Simulation summary

- Ca3SnTe4 in Pm-3m, No. 221: PET-OMAD-S (machine-learned potential) compression modulus 42 GPa
- Ti2Cr in Cmcm, No. 63, under an applied pressure of 4 GPa: r2SCAN DOS near EF (about ±0.2 eV) 1.282 states/eV per atom
- Ti6In2N in P-3m1, No. 164: HSE06 computed Eg 0.00 eV
- ZrVBr6 in P-31m: revTPSS largest on-site spin moment 2.355 μ_B
- SrMgTl2Cl6 in R-3: GAM computed minimum direct band gap 4.384 eV
- Sc2NiSb in Amm2, No. 38: r2SCAN (remark: without LO-TO splitting) highest-frequency Γ mode without LO–TO splitting 243 cm-1
- Al2BP3 in Imm2, +2.25% biaxial strain in the (001) plane, other dimensions held: PBEsol mean nearest-neighbor separation 2.142 Å, shortest Al nearest-neighbour distance 2.358 Å, maximum first-shell bond length around aluminum 2.402 Å
- MnCoNi3 in Cm, No. 8: LDA (remark: doubtful: it includes the strain energy of another functional's geometry) mixing energy relative to MnNi4 and MnCo4 in the I4/m structure 31.07 meV atom⁻¹